Computed values

r²SCAN-D4//ωB97X-D3(BJ) gives the gas-phase dissociative ionization e⁻ + MoCpH(CO)3 → MoCpH(CO)2 + CO⁺ + 2 e⁻ (remark: not checked against measurements; a ground state's spin is unsure) a thermochemical threshold energy at 0 K of 16.24 eV. B2GP-PLYP-D3(BJ)//ωB97X-D3(BJ) gives the gas-phase dissociative ionization e⁻ + SnH2F2 → SnH2F + F⁺ + 2 e⁻ (remark: not checked against measurements) a thermochemical threshold energy at 0 K of 22.39 eV. B2GP-PLYP-D3(BJ)//ωB97X-D3(BJ) gives H⁻ formation from gaseous CHF2CF2CHF2 by electron-induced ion-pair dissociation, leaving CHF2CF2CF2⁺ (parent molecule: 1,1,2,2,3,3-hexafluoropropane) (remark: not checked against measurements) a thermochemical threshold energy at 0 K of 12.67 eV. r²SCAN-D4//ωB97X-D3(BJ) predicts that dissociative electron attachment to gas-phase SbFBr2 yielding SbBr2⁻ + F (remark: not checked against measurements; a ground state's spin is unsure) has a thermochemical threshold energy at 0 K of 2.55 eV.